DFT results

formula, symmetry, functional, result
La3In2Ga3O12, Ia-3d, "an independent-particle absorption spectrum (r²SCAN, shifted to HSE06's gap)", optical birefringence at λ = 589 nm (provided ħω is below the direct bandgap) 0.000; refractive index at 589 nm (for photon energies below the direct gap) 1.96; computed absorption onset relative to the band gap 0.13 eV; optical birefringence at 589 nm 0.000; 589 nm refractive index 1.957
CuAlGeSe4, I-4, "r²SCAN+rVV10 with independent particles and HSE06's gap, at 589 nm", optical birefringence at λ = 589 nm (provided ħω is below the direct bandgap) 0.187; refractive index at 589 nm (for photon energies below the direct gap) 3.28